Simulation summary

Calculations on a surface Hf atom (bonded to 6 O, and to O of the adsorbate; 1.8 Å below the adsorbate-free surface's top heavy atom) beside intact adsorbed tBuOH on hydroxyl-covered monoclinic HfO₂(1̄11) with OH densities of 2.3 nm⁻² (terminal) and 2.3 nm⁻² (bridging) (surface coverage 0.76 nm⁻²) with r2SCAN ΔSCF on r2SCAN+rVV10 geometries (remark: its lab check passed, but had no case like this; its calibration, in a metal, may not carry over; less sure for a transition metal in a compound) yield a Hf 4f7/2 binding energy (referenced to the vacuum level of the adsorbate-free surface, calibrated to one measured line) of 21.57 eV.